DFT results

- intermetallic CrMn8 in I4/mmm: DFT-PBEsol density of states within about 0.2 eV of the Fermi energy 1.348 states/eV per atom